Simulation summary

Task: estimate the DFT-r2SCAN result for Ca2Cd9Zn8 (space group R-3m).
Answer: magnetic moment 0.00 μB/atom

Task: estimate the DFT-r2SCAN result for SnBiSb₂ (space group No. 160).
Answer: magnetic moment 0.00 μB/atom

Q: What does HSE06+D3 give for RuOCl4 (space group I4)?
A: The magnetic moment is 0.00 μB/atom.

Q: What does r2SCAN+U give for Ti₅Sn₃O₁₆ (space group No. 115)?
A: The magnetic moment is 0.00 μB/atom.